DFT results

Crystal, Space group, System, Theory, Remark, "Equilibrium activation energy for diffusion by the Ta vacancy mechanism, relative to its most stable site (Ta-rich limit) [eV]", "Activation energy for Ta-vacancy-mediated diffusion at equilibrium under N-rich conditions, referenced to the most stable site [eV]"
TaN, #189, "solute Mn atoms, rich limits from the elemental reference phases or the onset of spontaneous vacancy formation, neglecting secondary compound phases", PBEsol on r2SCAN geometries, the same calculation in r2SCAN missed its lab check; may not be converged with the cell's size; this route is in doubt, 7.62, 4.93